DFT results

## TiWO5 (titanium tungsten oxide) (Pmn2_1), +2.4% isotropic strain within the (001) plane
r²SCAN results
calculated minimum direct energy gap: 2.310 eV

## Nb4CS3 (P3m1)
r²SCAN results
remark: doubtful
heat of formation: -0.84 eV per atom

## delta-AuSn (P63/mmc), -1.5% biaxial strain in the (11-20) plane
GGA-PBEsol results
softest optical mode frequency at q = 0 (negative if unstable): 51.82 cm-1

## ordered In0.25Ga0.75Se0.25S0.75 (P3m1), +1.6% (0001) biaxial strain, out-of-plane dimension fixed
PBE+D3(BJ) results
remark: without LO-TO splitting
maximum zone-center phonon frequency (no LO-TO splitting): 327 cm-1